Computed values

We ran LDA on a (110)-oriented HfMoNb$_2$ surface (P4/mmm, no. 123) (6.8 Å thin film) and found that its density of states within about 0.2 eV of the Fermi level is 1.231 states/eV per atom.

When a (110)-oriented NbTi surface (I4/mmm, no. 139) (4.9 Å thin film) is calculated with PBEsol, the density of states within about 0.2 eV of the Fermi level is 1.268 states/eV per atom.

When a (100)-oriented BiCuO$_3$ surface (Pnma, no. 62) (9.9 Å thin film) is calculated with vdW-DF-cx, the density of states within about 0.2 eV of the Fermi level is 0.482 states/eV per atom.

We ran HSE06 on Mg2Au3Bi (P4/mmm) and found that its density of states within about 0.2 eV of the Fermi level is 0.321 states/eV per atom.

We ran LDA on a (110) film of RhPdZnGa (about 8 Å thick, with Al for the outermost Ga) (remark: doubtful) and found that its density of states within about 0.2 eV of the Fermi level is 0.382 states/eV per atom.

We ran HSE06 on a thin film exposing the (10$\bar{1}$0) face of Co$_3$GeHf$_2$ (with a thickness of about 9 Å, orientation given in the ordered crystal's own axes) and found that its density of states within about 0.2 eV of the Fermi level is 0.577 states/eV per atom.

When a (11$\bar{2}$0)-oriented ordered Zr$_{0.5}$Ti$_{0.5}$B$_2$ surface (P6/mmm, no. 191) (4.6 Å thin film) is calculated with r2SCAN (remark: doubtful), the density of states within about 0.2 eV of the Fermi level is 0.369 states/eV per atom.

We ran r²SCAN+D3(BJ) on a (11$\bar{2}$0)-oriented Hf$_6$NO surface (R$\bar{3}$, no. 148) (11.0 Å thin film) and found that its density of states within about 0.2 eV of the Fermi level is 0.697 states/eV per atom.